Simulation summary

When the reaction Cu(hfac)(cod)* → Cu(CF3C(O)CC(CF3)O)(cod)* + H* on Al-terminated θ-CuAl2(001) precovered with 3.8 C2H5 per nm² (1.83 nm² cell, cod: 1,5-cyclooctadiene, hfac: hexafluoroacetylacetonate) is calculated with harmonic transition-state theory on RPBE//rev-vdW-DF2 (remark: the surface itself rearranges; the layer rearranges into a higher form than its reference, and a lower one may exist; may be too fast, as any rise to the separated fragments isn't counted), the log10 of the reactive uptake coefficient at 300 °C, excluding site blocking by the layer is -39.7.

We ran harmonic transition-state theory on RPBE//rev-vdW-DF2 on the reaction Rh(MeCp)(chd)* → Rh(cyclo[CH2CHCHCHCHCH])(MeCp)* + H* on Rh(111) precovered with 1.3 (MeCp) per nm² (1.57 nm² cell, chd: 1,3-cyclohexadiene) (remark: any barrier to entering the layer is left out; may be too fast, as any rise to the separated fragments isn't counted) and found that its log10 of the reactive uptake coefficient at 300 °C, excluding site blocking by the layer is -17.2.

When N2H4* → NH2NH* + H* on Ir(111) with 2.5 Me-amd per nm² (1.61 nm² cell, Me-amd: N,N'-dimethylacetamidinate) is calculated with harmonic transition-state theory on r2SCAN+rVV10//rev-vdW-DF2 (remark: the same calculation in rev-vdW-DF2 missed its lab check on clean surfaces' barriers; any barrier to entering the layer is left out), the log10 of the reactive uptake coefficient at 300 °C, excluding site blocking by the layer is 0.0.

When Si3H8(ads) → SiH3SiHSiH3(ads) + H(ads) on Si-terminated IrSi(011), axes b < a < c, at an F precoverage of 5.1 nm⁻² (slab cell with a surface area of 1.57 nm²) is calculated with harmonic transition-state theory on RPBE//rev-vdW-DF2 (remark: any barrier to entering the layer is left out; the saddle is mainly another motion than the bond's breaking), the log10 of the reactive uptake coefficient at 300 °C, excluding site blocking by the layer is -9.2.